First-principles data

bare α-Al2O3(0001), band of the C-H stretch of CH3 bonded to Si (the higher in wavenumber of 2 such; one mode per cell) at the reacting site after the step SiMe3Cl → SiMe3* + Cl*, 1.4 nm² cell
functional: rev-vdW-DF2
remark: such values missed their lab check in r2SCAN+rVV10; other bonds also changed, which the equation doesn't show; the product may have lower forms
harmonic normal-mode frequency: 2948 cm-1